DFT results

According to DFT (r2SCAN), orthorhombic Ag1 Ca1 Ga1 Sr1 (Amm2, no. 38) has a G-modulus of 9.6 GPa, a modulus of elasticity in tension of 26.1 GPa, a ν of 0.36, a density of 4.35 g/cm³, a K of 29.9 GPa and an elastic anisotropy (universal index) of 2.8.
At the DFT (r2SCAN) level, trigonal Ni3 Pt1 Se6 Tl2 (P3̄m1, no. 164) shows an effective mass of electrons in the (001) plane of 0.35 m0 and an electron effective mass along [001] of 0.99 m0.
According to DFT (r2SCAN), orthorhombic Au1 B1 Zr1 (Cmcm, no. 63) has a resistivity–mean free path product along the worst axis of 54.1 ×10⁻¹⁶ Ω m².
According to DFT (r2SCAN), monoclinic Bi1 O4 Po1 (Cc, no. 9) has a n(Bi 6s) per atom summed over filled states of 1.8, a barycentre of the filled part of the Bi 6s band referenced to the valence band edge E_v of -7.74 eV, a n(Bi 6p) per atom summed over filled states of 1.3, a barycentre of the filled part of the Bi 6p band referenced to the valence band edge E_v of -3.53 eV, a n(Po 6p) per atom summed over filled states of 1.5 and a barycentre of the filled part of the Po 6p band referenced to the valence band edge E_v of -4.53 eV.